Calculated properties

According to r2SCAN meta-GGA, La6AlTe2 [P-62m] has a density of states within about 0.2 eV of the Fermi energy of 1.224 states/eV per atom.